Simulation summary

Calculations on a perovskite (SrTiO3)_8 cell with Zn occupying 1 and Ta occupying 2 of the Ti positions (lowest arrangement found, stress-free, space group P1, pseudocubic axes a ≤ b ≤ c, single domain at 0 K and fixed strain) with DFT (LDA) (remark: the same calculation in r2SCAN+rVV10 missed its lab check; a very soft mode makes the permittivity uncertain along one axis; the cell is polar, so this may be a frozen ferroelectric's response; its symmetry isn't settled; omits the quantum motion that keeps real SrTiO3 non-polar) yield a smallest principal static dielectric constant εs,min of 82.0, a middle eigenvalue of the static dielectric tensor of 137 and a max. principal static k-value of 144. Calculations on tricarbonyl(trimethylenemethane)ruthenium adsorbed on a full inhibitor layer of trimethoxy(propyl)silane (bound by Si(nPr)(OMe)3 + H* → SiC5H13O2* + CH4O; 2.8 per nm²) on amorphous SiO2 surface with an OH density of 4.1 nm⁻² (1.45 nm² cell, gas at 10 Pa) with transition-state theory on ωB97M-V//r2SCAN+rVV10 (remark: not checked against measurements; one patch of a glass that a learned potential made; the slab has a lower form; with estimated vibrations) yield a log10(θ) at adsorption-desorption equilibrium for the intact molecule, 250 °C, reactions ignored of -9.6. Calculations on the gas-phase reaction Co(SiCl3)(CO)4 → Co(SiCl3)(CO)3 + CO with a collision-limit estimate on ωB97M(2)//PBE0-D3(BJ) (remark: not checked against measurements; a ground state's spin is unsure) yield a log10 of an upper bound on the high-pressure rate constant in s⁻¹ at 200 °C of -1.4, a log10 of an upper bound on the high-pressure rate constant in s⁻¹ at 300 °C of 2.1 and a log10 of an upper bound on the high-pressure rate constant in s⁻¹ at 400 °C of 4.5. With r2SCAN+rVV10 on r2SCAN geometries, we obtain for interstitial Ru in amorphous Ta2O5 (mean over cells' lowest sites) (remark: not checked against measurements; a learned potential made the glass; charge or spin leaves the guest in some cells) a (0/-) defect level above the top of the valence band of 3.60 eV. Calculations on a free-standing (110) nanofilm (thickness 2.35 nm) of Nb (Im-3m) (10 atomic layers) with PBEsol on rescaled r2SCAN geometries (remark: not checked against measurements) yield an energy per atom relative to the bulk crystal at 0 K of 0.219 eV per atom and a (E − E_bulk)/A at 0 K (A the nominal surface area) of 2.30 J/m2. With harmonic transition-state theory on optB88-vdW//rev-vdW-DF2, we obtain for the reaction CCHCO* → CHC* + CO* on Ru(10-15) (remark: the same calculation in rev-vdW-DF2 missed its lab check on barriers) a log10 kf(200 °C) in s⁻¹ of 11.7, a log10 kf(300 °C) in s⁻¹ of 12.1, a log10 kf(400 °C) in s⁻¹ of 12.3 and a base-10 logarithm of the per-site reverse rate constant in s⁻¹ at 300 °C and unit coverages of 1.9. With harmonic transition-state theory on r2SCAN+rVV10//rev-vdW-DF2, we obtain for the reaction CH3O* → HCHO* + H* on Si-terminated C49-TiSi2(021) (axes a < c < b) (remark: the same calculation in rev-vdW-DF2 missed its lab check on barriers) a log10 kf(200 °C) in s⁻¹ of -5.5, a log10 kf(300 °C) in s⁻¹ of -2.5 and a log10 kf(400 °C) in s⁻¹ of -0.4. With DFT (r2SCAN), we obtain for the (100) surface of RuAl (Pm-3m) (17.9 Å slab, relaxed in the 1×1 cell, cut between atomic planes 1.49 Å apart, with Ru outermost on one side and Al on the other, on the side cut with Ru outermost, for the outermost Ru atom) (remark: r2SCAN probably overstates the clean faces' magnetism) an atomic displacement along the outward surface normal from the bulk-truncated position of -0.09 Å, a lateral displacement relative to the bulk-terminated position of 0.00 Å, a QTAIM atomic charge of -1.02 e, a closest Ru-Al contact of 2.564 Å and an atomic moment μat of 1.07 μ_B. With r2SCAN-D4//ωB97X-D3(BJ), we obtain for the gas-phase ion-pair formation e⁻ + ZnEt(nBu) → ZnEt⁻ + nBu⁺ (rearranged) + e⁻ (remark: not checked against measurements) a 0 K thermochemical limit for the reaction of 9.05 eV. With PBE0-D3(BJ)//ωB97X-D3(BJ), we obtain for dissociative electron attachment to gas-phase Nb(OH)3 forming OH⁻ and Nb(OH)2 (remark: not checked against measurements; a ground state's spin is unsure) a 0 K thermochemical limit for the reaction of 2.64 eV. Calculations on substitutional N on the O site in amorphous In-Zn-O (In:Zn = 1:1) (at an O site originally bonded to Zn at 1.92 Å, Zn at 1.96 Å, Zn at 2.04 Å, In at 2.21 Å) with HISS (remark: a learned potential made the glass; not checked against measurements, and a related check on crystals missed; a single hole may be bound too weakly; one site in one model; includes a lasting rearrangement of the glass) yield a (+/0) defect level below the bottom of the conduction band of 0.20 eV and a (+/0) defect level above the top of the valence band of 2.65 eV. With r2SCAN+rVV10, we obtain for a freestanding (11-20)-oriented α-Ga2O3 (corundum structure, R-3c) film 6 cation layers thick (indexed on a 5.0 × 5.0 × 13.4 Å cell, with 2 HF taken up on each face per 39 Å² cell) (remark: the same calculation in HSE06 missed its lab check; sensitive to the arrangement of H; the k-mesh can miss a band edge) an E_vac − E_VBM(bulk) averaged over both surfaces of 8.16 eV. With DFT (r2SCAN), we obtain for a tantalum interstitial defect (Ta_{i}) in baddeleyite-type HfO2 (net spin 1 μB at charge 0 and 0 μB at charge -1) (remark: this method missed its lab check) a (0/-) defect level above the top of the valence band of 4.22 eV and a (0/-) defect level below the bottom of the conduction band of 0.36 eV. With hybrid DFT (HSE06), we obtain for an O vacancy near the interface of amorphous Al2O3 on amorphous InGaZnO4 (4.3 Å into the amorphous Al2O3 from interface 1, at a site bonded to 4 Al) (remark: one site in one model; shallow levels aren't counted; includes a wider rearrangement of the stack; a lower structure may be missing) a stable charge q between the valence and conduction band edges of a-InGaZnO4 of 2 e. Calculations on an In atom (with a share of the trapped electrons; neighbours O at 2.15, 2.21, 2.30 and 2.33 Å; nearest metal Zn at 2.58 Å; 1.74 Å from the defect) at an O vacancy (charge 0; the missing O was bonded to 2 In and 2 Zn; nearest metals In at 1.7 Å, Zn at 1.8 Å, In at 2.4 Å, Ga at 3.0 Å and Zn at 3.5 Å) in amorphous-phase InGaZnO4 with DFT (r2SCAN) (remark: not checked against measurements; a learned potential made the glass; includes a lasting rearrangement of the glass; with the core hole its sign may differ) yield an initial-state In 1s core-level binding energy shift relative to the In average in the defect-free film of -0.12 eV and a ΔEB(In 1s, initial state) with respect to the same site in the defect-free cell of 0.00 eV. Calculations on aluminum-doped tetragonal HfO2 (space group P42/nmc) with Al on 6.25% of its cation sites and compensating vacancies on 1.56% of its O sites (clamped to the polar phase's (001) plane at 0% biaxial strain, in its own lowest orientation, one quasi-random Hf30Al2O63 cell) with DFT (PBEsol) (remark: not checked against measurements; the tetragonal cell is distorted, and is tetragonal only on average) yield a mean high-frequency relative permittivity of 5.00. Calculations on an In atom (with a share of the trapped electrons; neighbours O at 2.11, 2.12, 2.14 and 2.31 Å; nearest metal Ga at 2.75 Å; 1.92 Å from the defect) at an O vacancy (charge 0; the missing O was bonded to 3 In and 1 Ga; nearest metals Ga at 1.6 Å, In at 1.9 Å, In at 2.4 Å, In at 2.4 Å and Ga at 3.5 Å) in amorphous In-Ga-Zn-O (In:Ga:Zn = 2:1:2) with DFT (r2SCAN) (remark: a learned potential made the glass) yield a s-electron gain inside the atomic sphere vs. the same atom with no defect of 0.05. With HSE06-D3(BJ)//r2SCAN+rVV10, we obtain for the reaction RuO4 → RuO4* (in which the surface's Si-N bond parts) at a full inhibitor layer of HCOOH (bound by HCOOH + NH2* → CHO2* + NH3; 4.3 per nm²), less one molecule per cell, on a-Si3N4 with an areal density of 4.3 per nm² for NH2 and 4.3 per nm² for NH (1.16 nm² cell) (remark: not checked against measurements; a higher saddle may lie on the way; from a constrained structure, not a true saddle; its edge-sharing tetrahedra may be unusually reactive; one patch of a glass that a learned potential made; the slab has a lower form) a transition-state energy relative to the separated reactants of 1.31 eV, an energy barrier with respect to the adsorbed state of 1.93 eV and a ΔE‡ shift of the TS level by the inhibitor (inhibited − uninhibited, best site on each) of 0.76 eV. Calculations on wurtzite Al0.75Sc0.25N with 2.08% B on the cation sublattice (stress-free, one quasi-random Al35Sc12BN48 cell) with DFT (PBEsol) (remark: not checked against measurements) yield a unit-cell parameter a of 3.218 Å and a c lattice parameter of 4.964 Å. Calculations on an O atom (bonded to 3 Ga at 1.84 to 2.02 Å) in amorphous In-Ga-Zn-O (In:Ga:Zn = 1:2:1) (defect-free, quenched sample 1) with HSE06 on r2SCAN geometries (remark: such values missed their lab check; a learned potential made the glass; the sign means little, as η is near 1) yield a NQCC C_Q for ¹⁷O of 3.51 MHz. With one-shot HSE06 on r2SCAN+rVV10 orbitals and geometries, we obtain for a vacuum-separated ZrO2 (001) slab containing 6 cation planes and constructed from the tetragonal structure (space group P42/nmc) (indexed on a 3.6 × 3.6 × 5.2 Å cell, with 1 NH3 taken up on each face per 26 Å² cell) (remark: not checked against measurements; the film left that phase as it relaxed, and what it became depends on the search; sensitive to the arrangement of H; the k-mesh can miss a band edge) an ionization energy (IE) on the side with the higher vacuum energy of 6.67 eV, an E_vac − E_VBM at the surface with the lower E_vac of 6.64 eV, an electron affinity referenced to the higher of the slab's two vacuum levels of 1.76 eV, an electron affinity of the surface with the lower vacuum level of 1.73 eV and a theoretical VBM–CBM gap (counting any surface states) of 4.91 eV. Calculations on the aqueous-phase conversion of [WO2F2(OH)(H2O)]⁻ to [WO2F2(OH)2]²⁻ with release of H⁺ with LC-ωPBE-D3(BJ)/SMD//B3LYP-D4 with no outer waters and a literature proton hydration energy (remark: the same calculation in ωB97M-V/SMD missed its lab check; the method's mean absolute error on like measurements is 4.1 log units) yield a −log₁₀ Ka (T = 25 °C) of 11.2. Calculations on the reaction N-AlEt2* + H → N-AlEt(CH2CH2)* + H2 (hydrogen abstraction by a radical; following N-H* + AlEt3 → N-AlEt2* + C2H6; the grafted Al is bonded to one N and one NH2 of the surface) on AlN(10-10) terminated by Al–NH2 and N–H groups (one per surface Al and N, respectively) (0.93 nm² cell) with RPBE//r2SCAN+rVV10 (remark: not checked against measurements) yield a ΔE‡ relative to the adsorbed reactants of 0.00 eV, a transition-state energy relative to the separated reactants of 0.07 eV, a reverse activation energy relative to the adsorbed products of 0.55 eV and an effective activation barrier E_eff (maximum height of any state above any preceding state, desorption included) of 0.07 eV. Calculations on an ordered alloy with Si on 1 of 8 Ge sites in Ge (Fd-3m) (neutral Ge7Si cell of symmetry P-43m) with DFT (PBEsol) yield an average lattice parameter a referred to the host unit cell of 5.639 Å.